hydroxylated monoclinic ZrO2(-111), with 4.5 bridging OH per nm², surface Zr atom (bonded to 6 O, and to O of the adsorbate; 1.3 Å below the adsorbate-free surface's top heavy atom) beside intact adsorbed SiMe3(OEt), coverage 0.75 per nm² by PBEsol ΔSCF on r²SCAN+rVV10 geometries (remark: its lab check passed, but had no case like this; a bond of the surface opens; less sure for a transition metal in a compound) -> binding energy offset of the zirconium 3d5/2 photoemission peak from the substrate's own peak 0.39 eV